Calculated properties

1. tetragonal MoZnSn4 [I4/mcm]: DFT-r2SCAN local magnetic moment on Mo 0.25 μ_B
2. monoclinic Ni3CoSe8 [C2/m]: r²SCAN+rVV10 ρλ along the worst axis 29.9 ×10⁻¹⁶ Ω m²
3. V3SbO9 [Cc], 121Sb Mössbauer spectrum: DFT-r2SCAN Sb isomer shift δ (vs. InSb) -6.12 mm/s, quadrupolar coupling constant at the Sb nucleus 12.27 mm/s, zz component of the Sb electric-field-gradient tensor in its principal axis system -28.0 ×10²¹ V/m², EFG asymmetry parameter η at the Sb site 0.16
4. KHo(SO4)2·H2O [P21/c]: DFT-r2SCAN n-type DOS effective mass 0.56 m_e, CB effective density of states at 300 K 1.1e+19 cm⁻³, energy separation to the next conduction band 0.11 eV, hole effective mass 27 m_e, density of states effective mass of holes 16 m_e, effective valence band density of states (300 K) 1.6e+21 cm⁻³
5. NdScGe [I4/mmm]: DFT-r2SCAN rigidity modulus 48.2 GPa, Young's modulus 118 GPa, Poisson coefficient 0.22, D_calc 5.84 g cm⁻³, bulk modulus −V(∂P/∂V) 71.0 GPa, elastic anisotropy index Aᵁ 0.23
6. cubic HfZrNiRh [F-43m]: DFT-r2SCAN number of electrons in occupied 4d states per Rh atom 8.3, mean energy of the filled rhodium 4d states measured from the Fermi level -3.45 eV
7. SrMg11 [I41/amd]: DFT-r2SCAN interband contribution to ε_2 at 0.5 eV 137, interband contribution to ε_2 at 0.75 eV 124, interband contribution to ε_2 at 1 eV 85, interband contribution to ε_2 at 1.25 eV 55, interband contribution to ε_2 at 1.5 eV 32, interband contribution to ε_2 at 2 eV 14
8. Co3Ge [P63/mmc]: DFT-r2SCAN ΔE_f 0.07 eV/atom